compound & method & remark & log10 k_f(200 °C) in s⁻¹ & log10 k_f(300 °C) in s⁻¹ & log10 k_f(400 °C) in s⁻¹ & log10 of the reverse rate constant in s⁻¹ at 300 °C, per site at unit coverages & base-10 logarithm of the reactive sticking coefficient at 300 °C \\
\hline
elementary step CH2CCHCHCHCCH* + * → CHCCHCHCHCCH* + H* on Rh(100) & harmonic transition-state theory on optB88-vdW//rev-vdW-DF2 & the same calculation in rev-vdW-DF2 missed its lab check on barriers & 10.7 & 11.1 & 11.4 & 6.8 & 0.0 \\